Computed values

Cd3In in Pm-3m (+0.8% biaxial strain in the (001) plane) was studied in r²SCAN (remark: doubtful), where its strain energy E$_s$ equals 0.027 meV atom⁻¹. Within SevenNet-0 (machine-learned potential), La5As4Bi in I4/mmm (-3% uniaxial strain along [110]) is found to have a strain energy E$_s$ of 11.14 meV atom⁻¹ and a uniaxial stress (+ tensile, − compressive) of -4.026 GPa. Within r²SCAN, orthorhombic tin lead silicide Sn$_5$Pb$_3$Si$_2$ in Imm2 (-3% (010) biaxial strain) (remark: doubtful) is found to have a strain energy E$_s$ of 14.93 meV atom⁻¹. Within PET-OMAD-S (machine-learned potential), trigonal lanthanum lithium cadmium arsenide LaLiCdAs$_2$ in P3m1 (-1.5% (0001) biaxial strain) is found to have a strain energy E$_s$ of 3.749 meV atom⁻¹ and an average of the two in-plane principal stresses (tension taken as positive) of -1.677 GPa. Within PET-OMat-S (machine-learned potential), orthorhombic calcium gallium oxide Ca$_2$Ga$_2$O$_5$ in Ima2 (+2% (001) biaxial strain) is found to have a strain energy E$_s$ of 7.505 meV atom⁻¹ and an average of the two in-plane principal stresses (tension taken as positive) of 4.682 GPa. Within optPBE-vdW, Ge3As2Sb in C2/m (-1.5% biaxial strain in the (001) plane) is found to have a strain energy E$_s$ of 3.580 meV atom⁻¹ and an average of the two in-plane principal stresses (tension taken as positive) of -1.420 GPa. orthorhombic indium gallium phosphide InGa$_5$P$_6$ in Pmm2 (sheared by +1.5% between the [100] and [010] axes) was studied in PET-OMat-S (machine-learned potential), where its strain energy E$_s$ equals 0.499 meV atom⁻¹ and its shear stress σ$_s$ equals 0.472 GPa. monoclinic Cd$_5$HgS$_3$Te$_3$ in Cm (+1.6% (001) biaxial strain) was studied in Stillinger-Weber (force field), where its strain energy E$_s$ equals 3.727 meV atom⁻¹ and its average of the two in-plane principal stresses (tension taken as positive) equals 1.276 GPa. orthorhombic MnFe$_2$ intermetallic in Fmmm (-0.8% (001) biaxial strain) was studied in MEAM (force field), where its strain energy E$_s$ equals 1.563 meV atom⁻¹ and its average of the two in-plane principal stresses (tension taken as positive) equals -2.684 GPa. Within r²SCAN, tetragonal sodium bismuth sulfide NaBiS$_2$ in I4$_1$/amd (uniaxial strain ε = +1% along [110]) is found to have a strain energy E$_s$ of 0.504 meV atom⁻¹ and a uniaxial stress (+ tensile, − compressive) of 0.747 GPa. La3CuSnSe7 in P63 (+2% biaxial strain in the (0001) plane, other dimensions held) was studied in PET-OMAD-S (machine-learned potential), where its strain energy E$_s$ equals 6.550 meV atom⁻¹ and its average of the two in-plane principal stresses (tension taken as positive) equals 1.946 GPa. CrMoCN in P3m1 (+1% biaxial strain in the (0001) plane) was studied in SevenNet-l3i5 (machine-learned potential), where its strain energy E$_s$ equals 3.662 meV atom⁻¹ and its average of the two in-plane principal stresses (tension taken as positive) equals 5.929 GPa. Within SevenNet-0 (machine-learned potential), tetragonal CoPt$_7$ intermetallic in I4/mmm (-0.8% (001) biaxial strain) is found to have a strain energy E$_s$ of 0.883 meV atom⁻¹ and an average of the two in-plane principal stresses (tension taken as positive) of -1.099 GPa. tetragonal hafnium iron platinum antimonide Hf$_2$FePtSb$_2$ in I$\bar{4}$2d (+1.2% (001) biaxial strain) was studied in MACE-MPA-0 (machine-learned potential), where its strain energy E$_s$ equals 3.619 meV atom⁻¹ and its average of the two in-plane principal stresses (tension taken as positive) equals 2.360 GPa. Within r²SCAN, Ca2Ni2O5 in P4/mmm (+3.6% biaxial strain in the (110) plane, other dimensions held) is found to have a strain energy E$_s$ of 29.41 meV atom⁻¹ and an average of the two in-plane principal stresses (tension taken as positive) of 11.00 GPa. tetragonal Sc$_6$Ru$_4$FeCo intermetallic in P4/mmm (uniaxial strain ε = +3% along [100]) was studied in r²SCAN (remark: doubtful), where its strain energy E$_s$ equals 8.254 meV atom⁻¹ and its uniaxial stress (+ tensile, − compressive) equals 3.514 GPa. trigonal In$_5$Ga$_3$Te$_4$Se$_4$ in P3m1 (-1.5% equibiaxial strain in (0001), other strain components zero) was studied in rev-vdW-DF2, where its strain energy E$_s$ equals 3.652 meV atom⁻¹ and its average of the two in-plane principal stresses (tension taken as positive) equals -1.203 GPa. Within MACE-MPA-0 (machine-learned potential), orthorhombic scandium bismuth oxide ScBiO$_4$ in Cmmm (+1% equibiaxial strain in (010), other strain components zero) is found to have a strain energy E$_s$ of 3.130 meV atom⁻¹ and an average of the two in-plane principal stresses (tension taken as positive) of 3.595 GPa. tetragonal V$_4$CrMn intermetallic in P4/mmm (+2.4% equibiaxial strain in (100), other strain components zero) was studied in PET-OMat-S (machine-learned potential), where its strain energy E$_s$ equals 19.99 meV atom⁻¹ and its average of the two in-plane principal stresses (tension taken as positive) equals 10.16 GPa. orthorhombic Al$_4$CO$_4$ in Cmc2$_1$ (uniaxial strain ε = +1% along [001]) was studied in r²SCAN+D4, where its strain energy E$_s$ equals 0.519 meV atom⁻¹ and its uniaxial stress (+ tensile, − compressive) equals 1.666 GPa. Within PBEsol, tetragonal hafnium nitride Hf$_5$N$_4$ in I4/m (-3.6% equibiaxial strain in (110), other strain components zero) is found to have a strain energy E$_s$ of 67.96 meV atom⁻¹ and an average of the two in-plane principal stresses (tension taken as positive) of -26.22 GPa. Within rev-vdW-DF2, ε-InSe in P-6m2 (+3.6% uniaxial strain along [11-20], other dimensions held) is found to have a strain energy E$_s$ of 6.566 meV atom⁻¹ and a uniaxial stress (+ tensile, − compressive) of 1.895 GPa. alpha-AgGaO$_2$ (+1.6% uniaxial deformation along [0001], cell otherwise fixed) was studied in PBEsol, where its strain energy E$_s$ equals 3.623 meV atom⁻¹ and its uniaxial stress (+ tensile, − compressive) equals 6.640 GPa. hexagonal Ti$_2$CuAl$_3$ intermetallic in P6$_3$/mmc (sheared by +2.4% between the [11$\bar{2}$0] and [0001] axes) was studied in r²SCAN (remark: doubtful), where its strain energy E$_s$ equals 2.406 meV atom⁻¹ and its shear stress σ$_s$ equals 2.122 GPa.